Calculated properties

[r²SCAN with HSE06 band edges] titanite-type CaAlSiO₄F, sulfur on the fluorine site (S_F) (remark: further charges may be stable): (3+/+) CTL above the VBM = 1.75 eV, (3+/+) CTL below the CBM = 5.51 eV, (+/0) CTL above the VBM = 2.52 eV, (+/0) CTL below the CBM = 4.74 eV, (0/-) CTL above the VBM = 2.91 eV, (0/-) CTL below the CBM = 4.36 eV
[DFT-r2SCAN] orthorhombic YPdZn (100) (Pnma, no. 62), top layer Y, then Zn: shift of the outer Y atoms toward the vacuum, relative to the slab midplane = -0.17 Å